{"compound": "monoclinic CdBF4I", "space_group": "C2/m, no. 12", "method": "r2SCAN+rVV10", "2p orbital population per F atom (occupied states)": 5.6, "fluorine 2p band centre (filled states only, valence band top at zero) [eV]": -4.84}
{"compound": "VO2Te", "space_group": "C2/m", "method": "r2SCAN+U+rVV10", "ωp [eV]": 7.17, "RMS Fermi velocity [×10⁵ m/s]": 10.4, "bulk resistivity × electron mean free path [×10⁻¹⁶ Ω m²]": 12.8, "lowest Drude plasma frequency [eV]": 0.28, "ħω_p (max) [eV]": 9.37, "product of resistivity and electron mean free path along the most favourable axis [×10⁻¹⁶ Ω m²]": 7.41}
{"compound": "trigonal magnesium plutonium iodide (MgPuI6)", "space_group": "P-31m, no. 162", "method": "r2SCAN+rVV10", "convex hull distance ΔE_hull [meV atom⁻¹]": 50, "atomisation energy per atom [eV per atom]": 2.89, "mass density [g/cm^3]": 5.22, "ΔEf with SOC [eV per atom]": -1.119}
{"compound": "orthorhombic Sc2Mg3Zn2 intermetallic", "space_group": "Cmmm, no. 65", "method": "r2SCAN", "Bader volume averaged over Sc sites [Å³]": 14.2, "Bader volume averaged over Mg sites [Å³]": 21.3, "Bader volume averaged over Zn sites [Å³]": 25.9}
{"compound": "orthorhombic ScCo2Sn2 intermetallic", "space_group": "Pmmn, no. 59", "method": "r2SCAN", "dNN(Co–Sn) [Å]": 2.63, "dNN(Sc–Co) [Å]": 2.68}
{"compound": "monoclinic rubidium potassium hafnium telluride (RbKHfTe3)", "space_group": "P21/m, no. 11", "method": "r2SCAN+rVV10", "convex hull distance ΔE_hull [meV atom⁻¹]": 5, "atomisation energy per atom [eV per atom]": 3.83, "mass density [g/cm^3]": 5.34, "ΔEf with SOC [eV per atom]": -1.167}
{"compound": "rhombohedral cerium thorium oxide (CeTh4O10)", "space_group": "R-3m, no. 166", "method": "r2SCAN", "effective mass of electrons in the (001) plane [m0]": 7.4}
{"compound": "rhombohedral copper iron palladium oxide (Cu2Fe3PdO8)", "space_group": "R-3m, no. 166", "method": "r2SCAN+U", "μ_0M_s [T]": 1.07, "spin polarisation P(EF) [%]": 100}
{"compound": "Ba2Pd4Ga3Ge", "space_group": "P-4m2", "method": "r2SCAN", "width of the hyperbolic frequency range [eV]": 0.00, "mean ε2 over 800–2500 nm (interband only, no Drude term)": 42}
{"compound": "orthorhombic zinc platinum oxide (ZnPt3O6)", "space_group": "Cmmm, no. 65", "method": "r2SCAN", "electron band mass [m0]": 2.30}
{"compound": "monoclinic La8CoIrPd2 intermetallic", "space_group": "P2/m, no. 10", "method": "r2SCAN", "enthalpy of formation [eV per atom]": -0.40}
{"compound": "monoclinic nickel cobalt telluride (Ni2CoTe3)", "space_group": "P21/m, no. 11", "method": "HSE06", "computed E_gap [eV]": 0.00}
{"compound": "triclinic Ti2ON2", "space_group": "P1, no. 1", "method": "r2SCAN", "elastic stiffness C24 [GPa]": -1.1, "elastic stiffness C25 [GPa]": -1.2, "elastic stiffness C26 [GPa]": -2.1, "elastic stiffness C34 [GPa]": 0.7, "elastic stiffness C35 [GPa]": 0.8, "elastic stiffness C36 [GPa]": -0.1}
{"compound": "tetragonal palladium platinum arsenide (Pd5PtAs)", "space_group": "P4/mmm, no. 123", "method": "r2SCAN", "4p orbital population per As atom (occupied states)": 3.3, "occupied As 4p band center relative to the Fermi level [eV]": -5.26}
{"compound": "C12HNF10", "space_group": "C2", "method": "r2SCAN+rVV10", "2p orbital population per F atom (occupied states)": 5.2, "fluorine 2p band centre (filled states only, valence band top at zero) [eV]": -6.72}
{"compound": "orthorhombic Ag2SrTeSe4", "space_group": "Imma, no. 74", "method": "r2SCAN+rVV10", "PDOS(EF) of silver 4d orbitals per eV per atom of Ag": 0.12, "PDOS(EF) of strontium 4d orbitals per eV per atom of Sr": 0.032, "PDOS(EF) of tellurium 5s orbitals per eV per atom of Te": 0.006, "PDOS(EF) of tellurium 5p orbitals per eV per atom of Te": 0.25, "PDOS(EF) of selenium 4p orbitals per eV per atom of Se": 0.23}
{"compound": "monoclinic C7H2NBr2Cl", "space_group": "P21/m, no. 11", "method": "r2SCAN+rVV10", "H-site Vzz [×10²¹ V/m²]": 2.88, "electric field gradient asymmetry η at the hydrogen nucleus": 0.09, "size of the H NMR quadrupolar coupling CQ [MHz]": 0.199, "position of the highest-frequency peak in the hydrogen NQR spectrum [MHz]": 0.154, "N-site Vzz [×10²¹ V/m²]": -7.86, "electric field gradient asymmetry η at the nitrogen nucleus": 0.10}
{"compound": "rhombohedral cesium lithium tantalum oxide (CsLi6TaO6)", "space_group": "R-3m, no. 166", "method": "r2SCAN", "energy offset between the first and second valence bands [eV]": 0.12}
{"compound": "orthorhombic BaBiSe2O6Cl", "space_group": "Cmc21, no. 36", "method": "r2SCAN shifted to the HSE06 gap+SOC", "long-wavelength refractive index": 2.02, "ion-clamped dielectric constant": 4.09, "index of refraction at 589 nm": 2.08, "birefringence in the long-wavelength limit": 0.080, "double refraction for 589 nm light": 0.085, "Abbe number": 25}
{"compound": "orthorhombic strontium iron indium oxide (Sr2FeInO5)", "space_group": "Cmc21, no. 36", "method": "r2SCAN", "mean combined spin moment of each Fe atom and the polarization it induces [Bohr magnetons]": 4.85}
{"compound": "K2CaNpTe4", "space_group": "P2/m", "method": "r2SCAN+rVV10 shifted to the HSE06 gap", "computed absorption onset relative to the band gap [eV]": 0.31, "direct absorption onset at α = 10 μm⁻¹ [eV]": 1.78, "direct optical absorption coefficient α at λ = 589 nm [per μm]": 13, "theoretical maximum power conversion efficiency of a 0.5 μm thick solar cell from direct absorption [%]": 24.4}
{"compound": "monoclinic FeHP2O7", "space_group": "P21/c, no. 14", "method": "r2SCAN+U", "elastic stiffness C11 [GPa]": 89.6, "elastic stiffness C12 [GPa]": 10.5, "elastic stiffness C13 [GPa]": 4.2, "elastic stiffness C22 [GPa]": 162, "elastic stiffness C23 [GPa]": 13.0, "elastic stiffness C33 [GPa]": 45.0}
{"compound": "cubic cobalt palladium oxide (Co2Pd2O7)", "space_group": "Fd-3m, no. 227", "method": "r2SCAN+U", "imaginary part of the interband dielectric function at 3 eV": 11, "imaginary part of the interband dielectric function at 5 eV": 7.6}
{"compound": "monoclinic palladium rhodium selenide (Pd2RhSe6)", "space_group": "C2/m, no. 12", "method": "r2SCAN+rVV10", "mean ε2 over 800–2500 nm (interband only, no Drude term)": 22}